1. SrNbNO2 (P4mm), +1.5% shear strain between [100] and [001]: DFT (PBEsol) lowest zone-centre optic mode frequency (negative when imaginary) 129.9 cm-1, mean electronic dielectric constant ε∞ 5.743, directionally averaged long-wavelength refractive index 2.397
2. Cu2In intermetallic (Cmcm): r2SCAN meta-GGA lowest zone-centre optic mode frequency (negative when imaginary) 79.42 cm-1
3. KMg4SbBi2 (P4/mmm), +2.4% uniaxial strain along [001]: r2SCAN meta-GGA lowest zone-centre optic mode frequency (negative when imaginary) 41.97 cm-1
4. ordered Mg0.5Zn0.5Se (R3m): GAM lowest zone-centre optic mode frequency (negative when imaginary) 69.26 cm-1
5. InAlPSb (Pmm2), at 2 GPa: DFT (PBEsol) lowest zone-centre optic mode frequency (negative when imaginary) 59.01 cm-1, average lattice thermal conductivity at 300 K 16.52 W/m·K, average lattice thermal conductivity of the isotopically pure crystal at 300 K 16.64 W/m·K
6. Ga4Al2N4SbP (Cm), +3% biaxial strain in the (100) plane, other dimensions held: r2SCAN meta-GGA lowest zone-centre optic mode frequency (negative when imaginary) 98.21 cm-1
7. AuZn2Ga intermetallic (P4/mmm): DFT (PBEsol) lowest zone-centre optic mode frequency (negative when imaginary) 66.17 cm-1
8. TaRuCo intermetallic (P6_3/mmc), at 9 GPa: PET-OMat-S (machine-learned potential) lowest zone-centre optic mode frequency (negative when imaginary) 91.72 cm-1
9. TaRh intermetallic (Pmma): PBEsol+SOC lowest zone-centre optic mode frequency (negative when imaginary) 27.27 cm-1
10. SnF4 (tin fluoride) (I-43m), at 6 GPa: HSE06+D3 lowest zone-centre optic mode frequency (negative when imaginary) -134.7 cm-1
11. La4Ga2Sn3Ge3 (lanthanum gallium tin germanide) (C2): PET-OMAD-S (machine-learned potential) lowest zone-centre optic mode frequency (negative when imaginary) -56.66 cm-1
12. MgCoGe (magnesium cobalt germanide) (P4/nmm), +0.75% biaxial strain in the (001) plane: optPBE-vdW lowest zone-centre optic mode frequency (negative when imaginary) 134.7 cm-1
13. FrKF2 (francium potassium fluoride) (R-3m): r2SCAN meta-GGA lowest zone-centre optic mode frequency (negative when imaginary) 66.30 cm-1, mean electronic dielectric constant ε∞ 2.268, directionally averaged long-wavelength refractive index 1.506, optical anisotropy Δn (ne − no) -0.032
14. In2BNP2 (Cm), -0.75% uniaxial strain along [001]: MACE-MPA-0 (machine-learned potential) lowest zone-centre optic mode frequency (negative when imaginary) 67.95 cm-1
15. K2PbSnAs2 (potassium lead tin arsenide) (P3m1): PET-OMat-S (machine-learned potential) lowest zone-centre optic mode frequency (negative when imaginary) 28.55 cm-1
16. Ni5Al intermetallic (Cmmm), -3% uniaxial strain along [001]: r2SCAN meta-GGA lowest zone-centre optic mode frequency (negative when imaginary) 175.8 cm-1